DFT results

Compound; Symmetry; Case; Theory; Remark; Result
TaRuB; Pmma, no. 51; r2SCAN-relaxed structure, b < c < a; r²SCAN + spin-orbit coupling; -; "product ρλ of resistivity and mean free path (constant mean free path, along a) 22.4 ×10⁻¹⁶ Ω m²; product ρλ of resistivity and mean free path (constant mean free path, along b) 6.40 ×10⁻¹⁶ Ω m²; product ρλ of resistivity and mean free path (constant mean free path, along c) 72.0 ×10⁻¹⁶ Ω m²; product ρλ of resistivity and mean free path (constant mean free path, from the conductivity's mean over directions) 14.0 ×10⁻¹⁶ Ω m²"
initially bare NiSi(010), in the setting Pnma, whose b is the shortest axis, after adsorbing 28.3 H per nm²; -; reaction H(g) → H(surface), 1.13 nm² cell; r²SCAN+rVV10; "not checked against measurements; a rebuilt layer, which a real surface needn't reach; the starting surface has a lower form"; mean reaction energy (from zero up to this coverage) -2.49 eV